First-principles data

Q: What does HISS give for the nitrogen-on-oxygen substitutional defect in InGaZnO₄ (amorphous) (O site, first coordination shell in the undefected structure: 2 Ga (1.83, 1.85 Å) + 1 Zn (1.96 Å)) (remark: a learned potential made the glass; not checked against measurements, and a related check on crystals missed; a single hole may be bound too weakly; one site in one model)?
A: The (+/0) donor level below the conduction band is 1.87 eV, the (0/-) acceptor level below the conduction band is 0.79 eV, the (+/0) donor level above the valence band is 1.58 eV and the (0/-) acceptor level above the valence band is 2.66 eV.

Q: What does harmonic transition-state theory on rev-vdW-DF2 give for the reaction MoO(OH)N* → MoO2N* + H* on Mo/N-terminated β-Mo2N(001) (remark: this method missed its lab check on barriers)?
A: The log10 k_f(200 °C) in s⁻¹ is 1.1, the log10 k_f(300 °C) in s⁻¹ is 3.0, the log10 k_f(400 °C) in s⁻¹ is 4.3 and the lg(k_rev/s⁻¹) at 300 °C, site-normalised, unit coverages is -1.1.